Calculated properties

With DD-PBE0 on HSE06 geometries, we obtain for the La–Cu complex (La(Hf)–Cu(i)) in monoclinic HfO2 (charge +1, spin 1/2, about C1 symmetry, nucleus: Hf with 7 O at 2.06 to 2.21 Å and 1 Cu at 2.56 Å, 2.56 Å from the atom with the most spin) (remark: hardly checked against measurements for such a metal; the isotropic part lacks core polarization) a ¹⁷⁷Hf Fermi contact hyperfine interaction of -5.41 MHz and an axial part (A∥ − A_iso)/2 of the ¹⁷⁷Hf hyperfine tensor of -0.30 MHz.